moly disilicide (MoSi2) (I4/mmm), C11b structure, uniaxial [100] tension superimposed on a constant hydrostatic tensile stress of 2 GPa, other stress components relaxed, stress and strain relative to the hydrostatic state by r²SCAN → ΔV/V0 at 1% tensile strain 0.7 %, ΔV/V0 at 2.5% tensile strain 1.6 %, ΔV/V0 at 5% tensile strain 3.3 %, ΔV/V0 at 7.5% tensile strain 5.0 %, ΔV/V0 at 10% tensile strain 6.6 %, ΔV/V0 at 12.5% tensile strain 8.3 %
the transition state of the gas-phase reaction WF6 + cyclo[OSiH2OSiH2OSiH2OSiH2] → W(OSiH2OSiH2OSiH2OSiH2F)F5, singlet path; second reactant: a molecular model of a siloxane ring of four Si; surface modeled: silica by ωB97X-D3(BJ) → bond-breaking W···F distance 2.11 angstrom, W-F Mayer bond order (breaking bond) 0.46, bond-breaking Si···O distance 1.90 angstrom, Si-O Mayer bond order (breaking bond) 0.57, forming W–O bond length 2.03 angstrom, Mayer bond order of the developing tungsten–oxygen bond 0.68
bare amorphous HfO2, surface O atom (bonded to 2 Hf; 0.5 Å below the surface's top heavy atom; one of 2 alike) by r²SCAN ΔSCF on r²SCAN+rVV10 geometries (remark: its lab check passed, but had no case like this; one small patch, and a learned potential made the glass) → O 1s binding energy (referenced to the vacuum level, calibrated to one measured line) 534.55 eV, O 1s BE shift from the substrate signal -1.05 eV, initial-state part of BE(O 1s) − BE(substrate O 1s) -1.06 eV, final-state term of ΔEB(O 1s) relative to the substrate peak 0.01 eV
zinc-blende Si0.5Ge0.5, silicon-site technetium, atomically ordered alloy, net magnetization 1 μB/cell (q = 0), 0 μB/cell (q = -1) by DD-r²SCAN (remark: such values missed their lab check) → vertical optical emission energy, conduction band to defect, charge 0 before capture 0.62 eV, E_opt (vertical), electron photoionization to the conduction band from charge -1 0.74 eV, vertical emission energy for radiative capture of a hole by the defect in charge state -1 0.36 eV, vertical absorption energy for exciting a valence band electron to the defect at charge 0 0.47 eV
amorphous In-Ga-Zn oxide (In:Ga:Zn = 2:1:3), O atom (bonded to 4 In; 3.38 Å from the defect) at interstitial H (charge -1; as a hydroxyl; nearest metals Zn at 2.5 Å, Zn at 2.6 Å, In at 2.7 Å, In at 2.9 Å and Zn at 2.9 Å) by r²SCAN (remark: not checked against measurements; a learned potential made the glass; it may ionize in a larger cell; metals trap two of the electrons, and in HSE06 such forms are almost never as stable as charge +1; without the cell's charged background, about 0.2 eV higher per unit of positive charge; with the core hole its sign may differ) → initial-state chemical shift of the O 1s binding energy from its mean in the defect-free film 0.20 eV, initial-state O 1s core-level binding energy shift relative to the same atom in the defect-free structure 0.03 eV
clean (111) surface of iridium, C atom (in CO; bonded to O, and to Ir of the surface; one of 2 alike) of the adsorbed product of the step W(CO)5* → W(CO)4* + CO* (earlier: W(CO)6 dissociates at its bond to CO), surface coverage 0.98 nm⁻² by PBEsol ΔSCF on r²SCAN+rVV10 geometries (remark: its lab check passed, but had no case like this; the product may have lower forms) → C 1s BE (vs. EF, one-point calibration to experiment) 286.15 eV
bare molybdenum(110), reaction MoO2Cl2 → MoO2Cl* + Cl* at a full inhibitor layer of chlorotrimethylsilane (bound by SiMe3Cl → SiC3H9* + Cl*; 2.0 per nm²), surface cell area 1.54 nm² by r²SCAN+rVV10 (remark: not checked against measurements; an unconfirmed saddle; the inhibitors move aside, over an unknown barrier) → transition-state energy relative to the separated reactants -4.00 eV, ΔE‡ (from the adsorbed state) 0.15 eV
aluminium nitride (AlN), vacant aluminum site, net spin moment: 2 μB for charge +1, 3 μB for charge 0 by r²SCAN (remark: may be a broken-symmetry spin state) → ΔQ (+1/0) 0.79 amu^½ Å, maximum ionic displacement between the +1 and 0 charge states 0.05 angstrom